{"formula": "Si–O bond breaking mediated by two HF in the SiO2 model compound Si(OSiH3)3-OSiH3 in water", "case": "3 further explicit waters, etchant at 1 mol/L, its parts already together, associative path", "xc": "ωB97M-V/SMD//B3LYP-D4", "remark": "this method missed its lab check", "Gibbs energy barrier at 25 °C (largest rise from the reactants or any minimum reached first) [kJ/mol]": 66.1, "log10 of the Eyring rate per bond in s⁻¹ (25 °C, 1 mol/L of preassociated etchant)": 1.2}
{"formula": "GaN", "sg": "F-43m, No. 216", "case": "in tension along [100], other stresses relaxed", "xc": "r²SCAN", "remark": "not checked against measurements; approximate; only a few wavevectors were tested", "true stress at the first instability (by a soft phonon) [GPa]": 70.5, "engineering tensile strain at the first instability [%]": 32.8}